[DFT (PBEsol)] anatase TiO2 supercell of 16 formula units with 1 Sc and 1 P substituting for Ti, lowest arrangement found, stress-free, space group P1, the ideal anatase cell's axes a ≤ b, single domain at 0 K and fixed strain (remark: the same calculation in r2SCAN+rVV10 missed its lab check; the cell is polar, so this may be a frozen ferroelectric's response): mean static permittivity = 65.4, static permittivity along a = 81.9, static permittivity along b = 89.5, static permittivity along c = 24.7
[PBEsol at r²SCAN's lattice] ZB GaAs, B dopant on a Ga site adjacent to a Zn dopant on a Ga site, charge -1, Cs symmetry, local vibrational mode: the highest of 3: harmonic wavenumber (64-site cell, one k-point) = 527 cm-1
[r²SCAN molecular dynamics] Si(100)-(2×1) with Cl-saturated dimers (1 Cl on each dimer Si), one impact of a neutral 5 eV Cl atom, incident along the normal, on a line that passes 1.91 Å from Si 1.2 Å below the top and 0.14 Å from Si 2.5 Å below the top, slab at 0 K, depths below the host's highest atom, negative above it (remark: one trajectory, not a mean): kinetic energy of the projectile (at 299.7 fs) = 0.68 eV
[r²SCAN-D4/SMD//B3LYP-D4] Si–O scission in Si(OH)F2-OH by H2F3⁻(aq), 3 further explicit waters, etchant at 1 mol/L, associative path (remark: this method missed its lab check; the change with temperature is unreliable): log10 of the Eyring rate per bond in s⁻¹ (80 °C, 1 mol/L of etchant) = 8.5